crystal	system	functional	remark	infrared intensity (per cell, field normal to the surface) [km/mol]
α-cristobalite SiO$_2$(101) surface with 4.9 single silanol groups per nm²	band of the O-H stretch of OH bonded to Hf (the 2nd highest in wavenumber of 3 such; one mode per cell) at the reacting site after the step O-Hf(NEtMe)(OH)2* + H2O → O-Hf(OH)3* + HNEtMe (earlier: Hf(NEtMe)4 binds at O-H and loses NEtMe as HNEtMe, then H2O replaces the grafted group's NEtMe with OH, releasing HNEtMe (twice)), supercell cross-section 1.6 nm²	GGA-PBEsol	not checked against measurements; the product may have lower forms	1.3